First-principles data

| Formula | Symmetry | System | Functional | Result |
|---|---|---|---|---|
| Sc3Au2In | P4/mmm | - | hybrid DFT (HSE06) | average DOS within approximately ±0.2 eV of the Fermi level 0.440 states/eV per atom |
| Al3Cu2 | P-3m1 | +2.4% uniaxial strain along [1-100], other dimensions held | DFT (PBEsol) | average DOS within approximately ±0.2 eV of the Fermi level 0.284 states/eV per atom; E(ε) − E(0) 4.463 meV/atom; uniaxial normal stress (compression negative) 4.094 GPa |
| AlCoGe | P4/nmm | - | vdW-DF2 | average DOS within approximately ±0.2 eV of the Fermi level 0.423 states/eV per atom; spin polarization P close to the Fermi level 33.93 %; highest spin moment of any atom 0.418 μB; magnetocrystalline anisotropy energy E_MCA (positive favors an easy axis) 0.009 meV/atom; volumetric magnetocrystalline anisotropy K_mc (positive for easy axis, negative for easy plane) 0.099 MJ/m³; atomic orbital magnetic moment (most magnetic element) 0.020 μB |
| Sn5Ge2C3 | R3m | - | DFT (PBEsol) | average DOS within approximately ±0.2 eV of the Fermi level 0.221 states/eV per atom |